DFT results

r2SCANh predicts that rhombohedral CaAl2O(BO3)2 in R-3c has a net moment of 0.00 μB/atom.